Q: What does r²SCAN give for MgTi4SnC2 (No. 187)?
A: The resistivity times mean free path along worst axis is 89.8 ×10⁻¹⁶ Ω m².

Q: What does r²SCAN give for Co4InAs3 (Imm2)?
A: The resistivity times mean free path along worst axis is 56.9 ×10⁻¹⁶ Ω m².

Task: estimate the r²SCAN result for HfRh4Zn2Ga (No. 123).
Answer: resistivity times mean free path along worst axis 24.3 ×10⁻¹⁶ Ω m²

Q: What does r²SCAN give for L10 NiCu (No. 123)?
A: The resistivity times mean free path along worst axis is 7.19 ×10⁻¹⁶ Ω m² and the spin polarisation of current is 15 %.